Computed values

Ba<sub>3</sub>Al<sub>3</sub>As<sub>5</sub> (R-3c, no. 167), arsenic vacancy, site 18e at 0.63 0 0.25 by DD-RSH-CAM (remark: further charges may be stable) => transition level above valence band (+3/+1) 0.21 eV, transition level below conduction band (+3/+1) 1.89 eV, transition level above valence band (+1/0) 1.52 eV, transition level below conduction band (+1/0) 0.57 eV, transition level above valence band (0/-1) 1.63 eV, transition level below conduction band (0/-1) 0.46 eV
alpha-V<sub>2</sub>O<sub>5</sub> (Pmmn, no. 59), oxygen vacancy, site 4e at 0.25 0.1 0.49 by DD-RSH-CAM (remark: further charges may be stable) => transition level above valence band (+2/+1) 1.77 eV, transition level below conduction band (+2/+1) 2.71 eV
Er<sub>2</sub>HfS<sub>5</sub> (Pnma, no. 62), hydrogen interstitial by DD-RSH-CAM (remark: 4f levels left out) => transition level above valence band (+1/-1) 1.59 eV, transition level below conduction band (+1/-1) 0.58 eV
Lu4Zr3O12 (P1), Hf on Lu's site, site 1a at 0 0 0 by r2SCAN with HSE06 band edges (remark: further charges may be stable) => transition level above valence band (+1/-1) 5.10 eV, transition level below conduction band (+1/-1) 0.85 eV